Calculated properties

formula & symmetry & functional & calculated least direct gap [eV] \\
\hline
InGa2N3 & Pna2_1, orthorhombic & HSE06 & 2.17 \\